Calculated properties

At the r2SCAN+rVV10//rev-vdW-DF2 level, H loss from cyclo[C(CHCH<sub>3</sub>)CHCHCHCH]* to the surface, giving cyclo[C(CHCH<sub>2</sub>)CHCHCHCH]* + H*, on Rh(100) (remark: not checked against measurements) shows a reaction energy (each species adsorbed separately) of -0.42 eV. According to RPBE//rev-vdW-DF2, decomposition of adsorbed Hf(CH<sub>2</sub>)(CH<sub>3</sub>) to adsorbed Hf(CH<sub>3</sub>) and adsorbed CH<sub>2</sub> on Hf/N-terminated HfN(100) (remark: this method puts whole depositions too far uphill) has a reaction energy (each species adsorbed separately) of 1.52 eV. At the rev-vdW-DF2 level, O<sub>2</sub>_ad → 2 O_ad on Ru(0001) with a preadsorbed Cl layer of 5.9 atoms nm⁻² (supercell area of 1.02 nm²) (remark: not checked against measurements) shows a reaction energy (each species adsorbed separately) of -3.33 eV. At the RPBE//rev-vdW-DF2 level, the reaction Al(C2H5)2(Cp)* → Al(C2H5)2* + (Cp)* on Al-terminated Ni2Al3(10-11) (remark: this method puts whole depositions too far uphill; an adsorbate's ring lies on the surface, and has nearly left its metal) shows a reaction energy (each species adsorbed separately) of -0.59 eV. According to rev-vdW-DF2//r2SCAN+rVV10, the etch step (*Ge)SiI3 → *GeI + SiI2(g) (SiI2 leaving) on Ge(111), with one H on each top Ge atom (1.25 nm² cell) (remark: r2SCAN+rVV10 missed its lab check on desorption) has a reaction energy (to the separated products) of 1.55 eV and a desorption energy of the gaseous product of 0.71 eV. At the r2SCAN+rVV10//rev-vdW-DF2 level, the reaction Zr(cyclo[C(CH3)CHCCHCH])(CH3O)(MeCp)(CH3)* → Zr(CH3O)(MeCp)(CH3)* + cyclo[C(CH3)CHCCHCH]* on Al-terminated D023-ZrAl3(110) (remark: this method puts whole depositions too far uphill) shows a reaction energy (each species adsorbed separately) of -0.04 eV. At the optB88-vdW//rev-vdW-DF2 level, the elementary step [CH<sub>3</sub>][N]1[Si]2[N]([CH<sub>3</sub>])[C]12[CH<sub>3</sub>]* → cyclo[C(CH<sub>3</sub>)N(CH<sub>3</sub>)SiN(CH<sub>3</sub>)]* on the Co(0001) surface (remark: not checked against measurements) shows a reaction energy (each species adsorbed separately) of 0.35 eV. According to r2SCAN+rVV10//rev-vdW-DF2, the reaction Al(N(CH3)2)3* → Al(N(CH3)2)2* + N(CH3)2* on Al/Ru-terminated RuAl(110) (remark: this method puts whole depositions too far uphill; the slab's lower magnetic state isn't used) has a reaction energy (each species adsorbed separately) of 0.33 eV. At the r2SCAN+rVV10 level, the reaction RuCp2 → Ru(C5H5)* + C5H5* (dissociative adsorption) on clean Mo(110) (1.12 nm² supercell) (remark: not checked against measurements) shows a reaction energy (from the separated reactants to the product, at the best site found) of -4.48 eV. According to PBE0-D3(BJ) on r2SCAN+rVV10 geometries, the reaction Mg-O + NH3 → Mg-NH2 + H-O of one molecule with one Mg-O bond in CaMgSi<sub>2</sub>O<sub>6</sub> (amorphous) (lowest value found among bonds of this type) (remark: the same calculation in r2SCAN+rVV10 missed its lab check on reaction energies; a learned potential made the glass; the search is unsure in glasses with a metal; the attacked bond doesn't fully break) has a reaction energy (from the free gas and the empty glass, negative if favourable) of 0.17 eV. According to ωB97M-V//r2SCAN+rVV10, the reaction H(g) + H* → H2(g) (abstraction by a radical) at a surface N adatom on H-terminated AlN(0001)-(2×2) with N adatoms (1.00 nm² supercell) (remark: not checked against measurements) has a reaction energy (from the separated reactants to the separated products) of 0.63 eV, a reaction energy (from the separated reactants to the adsorbed products, before desorption) of 0.58 eV and a desorption energy of the gaseous product of 0.05 eV. According to RPBE//rev-vdW-DF2, the elementary step Mo(NH<sub>3</sub>)(PF<sub>3</sub>)<sub>4</sub>* → Mo(NH<sub>3</sub>)(PF<sub>3</sub>)<sub>3</sub>* + PF<sub>3</sub>* on the Mo/N termination of β-Mo<sub>2</sub>N(001) (remark: this method puts whole depositions too far uphill) has a reaction energy (each species adsorbed separately) of -0.97 eV. At the RPBE//rev-vdW-DF2 level, the HI* + O* → OH* + I* step on the mixed Mo/Si-terminated tetragonal MoSi<sub>2</sub> (110) surface (remark: not checked against measurements) shows a reaction energy (each species adsorbed separately) of -0.86 eV. According to rev-vdW-DF2, Al(acac)I2* → Al(acac)I* + I* on the Al/Ir-terminated IrAl(110) surface (acac: acetylacetonate) (remark: this method puts whole depositions too far uphill) has a reaction energy (each species adsorbed separately) of -0.67 eV. According to RPBE//rev-vdW-DF2, the reaction SiClI2* → SiI2* + Cl* on Si/Ti-terminated Ti5Si3(0001) (remark: not checked against measurements; the program warned about an electronic state) has a reaction energy (each species adsorbed separately) of -1.32 eV. At the r2SCAN+rVV10//rev-vdW-DF2 level, the elementary step CH<sub>3</sub>CH<sub>2</sub>CH<sub>2</sub>* + * → CH<sub>3</sub>CHCH<sub>2</sub>* + H* on NiAl(100) with Al termination (remark: not checked against measurements) shows a reaction energy (each species adsorbed separately) of -0.35 eV.